Calculated properties

At the HSE06-D3(BJ)//r²SCAN+rVV10 with a CCSD(T) cluster correction level, the etch step (*O)3Si(OH) + HF(g) + NH3(g) → (*O)2SiF(OH) + *OH + NH3(g) (HF breaking the Si-O back bond, with NH3 as the proton's relay) on trimethylsilylated amorphous SiO₂ (2.1 OSi(CH3)3 nm⁻², 2.1 OH nm⁻²) (scission of the 1.61 Å bond at the Si with starting Si-O bonds of 1.60, 1.61, 1.62 and 1.65 Å, in-plane cell area 1.45 nm²) (remark: r2SCAN+rVV10 missed its lab check on barriers; a better way to the gas may need less; a lower path may exist; a proton is already shared or passed in the adsorbed state; one patch of a glass that a learned potential made; one site of one small amorphous model) shows an overall barrier (largest rise from any state to a later one, desorption included) of 2.06 eV.